{"formula": "2H-tungsten diselenide", "case": "point defect Bi_Se", "xc": "DD-RSH-CAM", "remark": "this method missed its lab check", "highest stable charge [e]": 0.00, "lowest stable charge [e]": -1}